DFT results

Within HSE06 hybrid DFT, As_Ga in α-gallium mononitride (charge +1, spin 1/2, about C3v symmetry, nucleus: N with 3 Ga at 1.93 Å and 1 As at 2.16 Å, with the most spin) (remark: this charge is never the stable one) is found to have an isotropic ¹⁴N hyperfine coupling a of 103 MHz, an axial ¹⁴N hyperfine coupling b (A∥ = a + 2b) of 17.4 MHz, a quadrupole coupling eQVzz/h of ¹⁴N of 1.05 MHz, a field-gradient asymmetry η of 0.00, a net spin on the atom (in its Voronoi cell) of 0.351 electrons and a net s spin on the atom (in its PAW sphere) of 0.037 electrons.

CCCC* → CCC* + C* on Si-terminated NiSi2(111) was studied in harmonic transition-state theory on r²SCAN+rVV10//rev-vdW-DF2 (remark: the same calculation in rev-vdW-DF2 missed its lab check on barriers; a much lower path may exist), where its log10 of the backward rate constant in s⁻¹ (300 °C, per site at unit coverages) equals 3.9.

Within r2SCAN meta-GGA, self-diffusion of Ru along the hcp-Ru (11-22)/[1-100] symmetric tilt GB (remark: this method missed its lab check) is found to have an activation energy including any defect formation (along [1-100]) of 4.16 eV, an activation energy including any defect formation (along [11-2-3]) of 3.41 eV and an activation energy in the easiest direction minus the bulk's of -1.86 eV.

cyclo[CCCHCHCHCH]* + * → cyclo[CCCCHCHCH]* + H* over Rh(211) was studied in optB88-vdW//rev-vdW-DF2 (remark: the same calculation in rev-vdW-DF2 missed its lab check), where its activation barrier from the adsorbed reactant equals 1.00 eV.

Within r²SCAN+SOC, Ca5Au3 [I4/mcm] (r2SCAN structure) is found to have a ballistic conductance per area (across the (001) plane) of 0.222 ×10¹⁵ S/m², a ballistic conductance per area (across the (100) plane) of 0.233 ×10¹⁵ S/m², a ballistic conductance per area (across the (110) plane) of 0.240 ×10¹⁵ S/m², a ballistic conductance per area (across the (101) plane) of 0.236 ×10¹⁵ S/m² and a ballistic conductance per area (across the (111) plane) of 0.243 ×10¹⁵ S/m².

antipolar orthorhombic Pbca Hf0.5Zr0.5O2 with a titanium cation fraction of 6.25% (epitaxially strained to the (111) plane of the polar phase at +2% biaxial strain, in its own lowest-energy orientation, single Hf15Zr15Ti2O64 SQS) was studied in r²SCAN+rVV10, where its effective coordination number of Ti equals 6.1, its mean bond length of Ti equals 2.047 Å, its effective coordination number of Hf equals 6.8, its mean bond length of Hf equals 2.148 Å, its effective coordination number of Zr equals 6.8 and its mean bond length of Zr equals 2.161 Å.

a free-standing (100) film of 6 cation layers cut from polar orthorhombic (Pca21) HfO2 (polar axis c, with 1 H2O taken up on each face per 25 Å² cell) was studied in r²SCAN+rVV10 (remark: not checked against measurements), where its effective coordination number in cation layer 1 (counted from the surface, mean of both faces) equals 6.2, its effective coordination number in cation layer 2 (counted from the surface, mean of both faces) equals 6.6 and its effective coordination number in cation layer 3 (counted from the surface, mean of both faces) equals 6.8.

Y–O bond cleavage in Y(OH)F(H2O)-OY(OH)2(H2O) (a cluster model of Y2O3) by H2O2 in aqueous solution with the reagent's O–O bond left intact (microsolvated by 3 extra waters, 1 mol/L etchant, metal binds the entering ligand first) was studied in r²SCAN-D4/SMD//B3LYP-D4 (remark: this method missed its lab check; the metal has fewer neighbors than in many solids, so may react far more easily than its film; the metal may hold too few waters; ωB97M-V's barriers on metals are below measured ones; forms with a further bridge, which can be much lower, were left out), where its Gibbs energy barrier at 25 °C (largest rise from the reactants or any minimum reached first) equals 32.5 kJ/mol and its log10 of the Eyring rate per bond in s⁻¹ (25 °C, 1 mol/L of etchant) equals 7.1.